At the M06-2X level, the point defect Mo_Ag in silver tetracyanoborate in P-43m, no. 215 (1 in 4) (remark: doubtful: the run may have ended in a false, metastable or unconverged electronic or spin state) shows a calculated energy of the lowest unoccupied state relative to the highest occupied state of 0.000 eV.

At the HSE06 level, a neutral S vacancy (site 4 of 4) in Mg3Pb4S7 in R-3m (42-atom cell) shows a calculated energy of the lowest unoccupied state relative to the highest occupied state of 0.000 eV.

According to LDA, MgCoCrS4 in Imma, no. 74 has a calculated energy of the lowest unoccupied state relative to the highest occupied state of 0.129 eV.

At the PBEsol+U level, stannite copper zinc germanium selenide in I-42m, no. 121 shows a calculated energy of the lowest unoccupied state relative to the highest occupied state of 0.032 eV.

According to PBEsol, the point defect Sb_Zn (site 1 of 2) in CdZn3Se4 in P-4m2, no. 115 (4.17% Sb) has a calculated energy of the lowest unoccupied state relative to the highest occupied state of 0.000 eV.

According to PBE0-1/3, MgV2HfO6 in R3, no. 146 has a calculated energy of the lowest unoccupied state relative to the highest occupied state of 4.405 eV and a largest single-site spin moment (m_max) of 1.677 μ_B.

According to HSE06, N substituting for O (site 2 of 2) in Gd3YO6 in R-3 (4.17% N) has a calculated energy of the lowest unoccupied state relative to the highest occupied state of 2.418 eV, a total magnetic moment per cell of 85 μ_B and a largest single-site spin moment (m_max) of 6.949 μ_B.

At the HSE06 level, the point defect Ga_Zn in BaLa2ZnO5 in I4/mcm, no. 140 (1 in 4) shows a calculated energy of the lowest unoccupied state relative to the highest occupied state of 0.000 eV.

According to optB88-vdW, Sn5Ge3Si4 in P1 has a calculated energy of the lowest unoccupied state relative to the highest occupied state of 0.000 eV.

At the rev-vdW-DF2 level, the point defect Sn_Ga in In3GaSe4 in Pmm2, no. 25 (1 in 4) shows a calculated energy of the lowest unoccupied state relative to the highest occupied state of 0.000 eV.

At the HSE06 level, the point defect Al_Ge in GeSb4Se4 in P-3m1, no. 164 (14.3% Al) shows a calculated energy of the lowest unoccupied state relative to the highest occupied state of 0.000 eV.

At the HSE06 level, the neutral point defect V_Ge (site 2 of 6) in Sn5Ge6Si5 in P1, no. 1 (32-atom cell) shows a calculated energy of the lowest unoccupied state relative to the highest occupied state of 0.000 eV.